{"formula": "Ga₄P₂AsSb", "sg": "Amm2, No. 38", "case": "point defect Si_As, 1 in 4", "xc": "PBE", "substitution energy [eV]": 1.1}